We ran r2SCAN on an O atom (bonded to 3 In and 1 Ga; 2.62 Å from the defect) at interstitial H (charge +1; as a hydroxyl; nearest metals Zn at 2.2 Å, Ga at 2.4 Å, Zn at 2.4 Å, In at 2.6 Å and In at 2.8 Å) in amorphous In-Ga-Zn oxide (In:Ga:Zn = 2:1:1) (remark: such values missed their lab check; a learned potential made the glass) and found that its ¹⁷O quadrupolar coupling constant C_Q is -2.08 MHz and its electric field gradient asymmetry parameter is 0.67.